DFT results

[r²SCAN] CuPt4Nb5 [No. 123], (110) facet, d_slab = 3.9 Å: E_vac − E_F = 4.2 eV
[HSE06] AlCoTaLi [No. 216], (110) facet, d_slab = 12.5 Å: E_vac − E_F = 3.5 eV